| Crystal | System | Method | Remark | Result |
|---|---|---|---|---|
| bare Cu(111) surface | reaction Ru(PhEt)(Et-chd) → Ru(PhEt)* + Et-chd* (Ru(PhEt)(Et-chd) = (1-ethyl-1,4-cyclohexadiene)(ethylbenzene)ruthenium) at a full inhibitor layer of acetylacetone (enol) (bound by Hacac → C5H7O2* + ½ H2; 2.7 per nm²), less one molecule per cell,, 1.48 nm² periodic slab, gas held at 10 Pa | transition-state theory on optB88-vdW//r2SCAN+rVV10 | not checked against measurements; a by-product's leaving isn't counted; a spectator ligand has slipped on or left its metal; from a constrained structure, not a true saddle; the inhibitors move aside, over an unknown barrier; the product can fall back, so it assumes a further step that takes 1 s; the top may be a constrained point on the way into the layer; with estimated vibrations | log10 of the net rate per site in s⁻¹ at 150 °C, for this reaction in the absence of competing ones -12.1; log10 of the net rate per site in s⁻¹ at 250 °C, for this reaction in the absence of competing ones -11.9; log10 of the net rate per site in s⁻¹ at 350 °C, for this reaction in the absence of competing ones -11.9 |
| Si(110), with one H on each top Si atom | reaction Si-H* + Hf(MeCp)2Me(OMe) → Si-Hf(MeCp)2Me* + MeOH (Hf(MeCp)2Me(OMe) = methoxo(methyl)bis(methylcyclopentadienyl)hafnium), 1.25 nm² cell, gas at 10 Pa | transition-state theory on rev-vdW-DF2//r2SCAN+rVV10 | this method missed its lab check on sticking probabilities; a lower path may exist; the saddle may be that of another motion; with estimated vibrations | log10 of the net rate per site in s⁻¹ at 150 °C, for this reaction in the absence of competing ones -23.5; log10 of the net rate per site in s⁻¹ at 250 °C, for this reaction in the absence of competing ones -19.5; log10 of the net rate per site in s⁻¹ at 350 °C, for this reaction in the absence of competing ones -16.8; log10 of the net rate per site in s⁻¹ at 450 °C, for this reaction in the absence of competing ones -14.7 |
| non-crystalline SiO₂ with 4.1 surface OH groups per square nanometer | reaction O-H* + Ni(dmap)2 → O-Ni(dmap)* + Hdmap (Ni(dmap)2 = bis(1-dimethylamino-2-propoxo)nickel) at a full inhibitor layer of (dimethylamino)trimethylsilane (bound by SiMe3(NMe2) + H* → SiC3H9* + C2H7N; 2.8 per nm²), less one molecule per cell,, 1.45 nm² periodic slab, gas held at 10 Pa | transition-state theory on r2SCAN+rVV10 | not checked against measurements; no saddle was found; one patch of a glass that a learned potential made; the products lie above the transition state; the slab has a lower form; with estimated vibrations | log10 of the net rate per site in s⁻¹ at 150 °C, for this reaction in the absence of competing ones -3.0; log10 of the net rate per site in s⁻¹ at 250 °C, for this reaction in the absence of competing ones -1.4; log10 of the net rate per site in s⁻¹ at 350 °C, for this reaction in the absence of competing ones -0.3 |
| bare Ru(0001) | reaction CoCp(CO)2 → Co(C5H5)(CO)* + CO* (CoCp(CO)2 = dicarbonyl(cyclopentadienyl)cobalt) at a full inhibitor layer of acetic acid (bound by AcOH → C2H3O2* + ½ H2; 7.6 per nm²), 1.57 nm² cell, gas at 10 Pa | transition-state theory on rev-vdW-DF2//r2SCAN+rVV10 | not checked against measurements; from a constrained structure, not a true saddle; its electronic state is in doubt; the final products' energy is unknown; the inhibitors move aside, over an unknown barrier; with estimated vibrations | log10 of the net rate per site in s⁻¹ at 150 °C, for this reaction in the absence of competing ones -80.0; log10 of the net rate per site in s⁻¹ at 250 °C, for this reaction in the absence of competing ones -65.0; log10 of the net rate per site in s⁻¹ at 350 °C, for this reaction in the absence of competing ones -54.8 |